{"compound": "Na2Si2O5 in the amorphous state", "system": "reaction Na-O + H2O → Na-OH + H-O of one molecule with one Na-O bond, at one 2.2 Å bond picked for a low transition state and for a low product, with the attacked Na bonded to 3 O, and the leaving O to 1 Si and 2 Na at angles of 87° and 145° to the bond, with the molecule beside it, before it reacts", "method": "r2SCAN+rVV10", "remark": "a learned potential made the glass; other bonds change too", "distance between the attacked Na and the leaving O [Å]": 3.44, "r(Na_attacked–O_molecule) [Å]": 2.30, "O(molecule)–H(transferred) distance [Å]": 1.05, "distance of the transferred hydrogen atom from the leaving oxygen atom [Å]": 1.47}